{"formula": "α-cristobalite SiO₂(101) with 4.9 OCH₃ per 100 Å²", "case": "etch step (*O)3Si(OCH3) + H2O(g) → (*O)3Si(OH) + CH3OH(g) (H2O replacing OCH3), in-plane cell area of 1.63 nm²", "xc": "HSE06-D3(BJ)//r²SCAN+rVV10", "calculated HOMO–LUMO gap of the thin slab before the step, including surface states [eV]": 6.95, "E_HOMO (slab, before reaction, vs. vacuum) [eV]": -7.59, "slab LUMO energy vs. vacuum before the reaction step [eV]": -0.64, "calculated gap between the highest occupied and lowest unoccupied levels of the thin slab at the TS, including surface states [eV]": 6.80, "calculated band gap E_g of the thin slab after reaction (surface states included, any gas-phase product removed) [eV]": 7.01, "highest occupied energy level of the slab relative to vacuum after the reaction step and removal of any gaseous product [eV]": -7.69}
{"formula": "β-Si₃N₄(0001) with a mixed termination of 6.0 OH nm⁻² and 6.0 NH nm⁻²", "case": "etch step (*N)2Si(OH)2 + H2O(g) + H2O(g) → (*N)Si(OH)3 + *NH + H2O(g) (H2O breaking the Si-N back bond, with a second H2O as the proton's relay; once the site has reacted with 1 H2O; the site also has a dative bond to *NH2), in-plane cell area of 1.50 nm²", "xc": "r²SCAN+rVV10", "remark": "includes the relief of any strain from the step before; one edge is a state of the slab's back; the surface is metastable, as it has a lower form", "calculated band gap E_g of the thin slab after reaction (surface states included, any gas-phase product removed) [eV]": 4.61}